formula  symmetry  theory  remark  formation energy [eV per atom]
Zr4Fe2IrRh  P4/mmm  N12  doubtful: it includes the strain energy of another functional's geometry  -0.54